First-principles data

We ran HISS on near-interfacial Zn_i defect in an a-Al2O3/a-InGa3Zn2O8 stack (4.8 Å into the amorphous Al2O3 from interface 2, bonded to 4 O at charge +2) (remark: one site in one model; shallow levels aren't counted) and found that its stable charge state across the a-InGa3Zn2O8 band gap is 2 e.